| compound | symmetry | method | remark | formation energy [eV/atom] |
|---|---|---|---|---|
| GaBi2 | I4/mmm | DFT-LDA | doubtful: it includes the strain energy of another functional's geometry | 0.16 |
| Po3 Ra1 | No. 127 | r²SCAN+SOC | doubtful: it includes the strain energy of another functional's geometry | -0.81 |
| Ga7 Ni5 Sc1 | No. 44 | r²SCAN+rVV10 | - | -0.46 |
| Al1 Ir1 Mn2 | No. 216 | MACE-MPA-0 (machine-learned potential) | - | -0.38 |
| ordered Cd$_{0.75}$Hg$_{0.25}$O | No. 31 | GAM | doubtful: it includes the strain energy of another functional's geometry | -0.69 |
| Cl8 Ge3 | No. 14 | r2SCAN meta-GGA | doubtful: it includes the strain energy of another functional's geometry | -0.83 |
| Ge6 Ir7 Y4 | No. 229 | GGA-PBEsol | - | -0.90 |
| ordered TaSi$_{1.5}$Ge$_{0.5}$ | No. 38 | GGA-PBEsol | - | -0.44 |
| TiAuAl | I4mm | GGA-PBEsol | - | -0.47 |
| Al1 Co1 Ti1 | No. 194 | GGA-PBEsol | - | -0.52 |
| Ru2Co4NiPtAl8 | I4/mmm | PET-OMat-S (machine-learned potential) | - | -0.68 |
| D019 Ti3Sn | P63/mmc | r2SCAN meta-GGA | - | -0.33 |
| Cu5 Pd1 Zn6 | No. 65 | PET-MAD-S 1.6 (machine-learned potential) | - | -0.19 |
| Au1 Ca1 Zn3 | No. 63 | HSE06 hybrid DFT | doubtful: it includes the strain energy of another functional's geometry | -0.35 |
| S2 Sc6 Te3 | No. 5 | optB88-vdW | - | -1.35 |
| Al3 Hf6 In1 Ti6 | No. 42 | GGA-PBEsol | - | -0.19 |